First-principles data

B4 Ga₀.₇₅Sc₀.₂₅N with 4.17% cation deficiency and 4.17% nitrogen deficiency in the form of charge-compensating vacancies, fully relaxed, one Ga₃₄Sc₁₂N₄₆ SQS, uniform switching through the layered hexagonal (P6_3/mmc) structure
functional: HSE06 on r2SCAN+rVV10 geometries
remark: includes an atom's hop to another site
calculated bandgap (at the transition state): 1.62 eV

tetragonal (P42/nmc) ZrO2 with Sc on 12.5% of the cation sites and Nb on 12.5% of the cation sites, stress-free, one quasi-random Zr24Sc4Nb4O64 cell
functional: HSE06
remark: not checked against measurements
calculated bandgap (counting any defect levels): 5.02 eV

zinc blende Al0.67Sc0.33N with Si on 12.5% of the cation sites and compensating vacancies on 4.17% of the cation sites, stress-free, one quasi-random Al24Sc16Si6N48 cell
functional: HSE06 on r2SCAN+rVV10 geometries
remark: this method missed its lab check
calculated bandgap (counting any defect levels): 2.97 eV

Pca2₁ ZrO₂ with 12.5% Nb on cation sites and 6.25% N on anion sites, zero pressure, single Zr₂₈Nb₄O₆₀N₄ SQS realization, uniform (no nucleation or domain walls) switching via Pbcm with through-plane O displacement past the cations
functional: HSE06 on r2SCAN+rVV10 geometries
calculated bandgap (at the transition state): 3.95 eV

polar orthorhombic (Pca21) HfO₂ with Gd on 6.25% of the cation sites and compensating vacancies on 1.56% of the O sites, unstressed, one Hf₃₀Gd₂O₆₃ SQS, uniform polarization inversion, polar → tetragonal → reversed polar
functional: HSE06 on r2SCAN+rVV10 geometries
remark: the tetragonal structure is distorted; 4f levels left out
calculated bandgap (at the transition state): 5.41 eV

cubic zinc-blende Al₀.₆₇Sc₀.₃₃N with 16.7% of the cations substituted by Lu, zero stress, one Al₂₄Sc₁₆Lu₈N₄₈ special quasirandom structure (SQS)
functional: r²SCAN
remark: the same calculation in HSE06 missed its lab check
calculated bandgap (counting any defect levels): 2.90 eV

180° DW on (213̄0) in wurtzite-type InN, IDB*-type boundary kinked every 2½ cells, advancing by displacement of its kinks
functional: HSE06 on r2SCAN+rVV10 geometries
remark: not checked against measurements; small changes of the gap are unreliable
calculated bandgap (of a single domain, on the supercell's k-mesh): 0.72 eV
calculated bandgap (with the walls, on the supercell's k-mesh): 0.75 eV
valence band maximum referenced to the monodomain VBM: 0.00 eV
conduction band edge relative to a single domain's: 0.03 eV

perovskite (SrTiO₃)_8 containing 1 Ti-site Ta and 1 O-site N, most stable of the configurations tested, unstressed, P1 space group
functional: GGA-PBEsol
remark: not checked against measurements
calculated bandgap: 1.74 eV